Simulation summary

r²SCAN predicts that a (10-10) slab of Cr2GeC MAX phase [P63/mmc, hexagonal] has a work function of 4.36 eV.
r²SCAN predicts that the (11-20) surface of MnIrGa [P63/mmc] has a work function of 4.73 eV.
r²SCAN predicts that a (111) slab of ordered Zr0.5Ti0.5CrGe [P21/m, monoclinic] has a work function of 3.84 eV.
r²SCAN gives a (010) slab of CoPd5Si3 [Amm2, orthorhombic] a work function of 4.70 eV.
r²SCAN gives a (110) slab of MgTi5Cr6Ge6 [Amm2, orthorhombic] a work function of 3.67 eV.
r²SCAN gives the (010) surface of CrMnFeC [Pna21] a work function of 4.40 eV.
r²SCAN predicts that a (10-12) slab of LaGaAl [P6/mmm, hexagonal] has a work function of 3.68 eV.
r2SCAN+rVV10 gives the (331) surface of TiW [Fd-3m] a work function of 4.05 eV.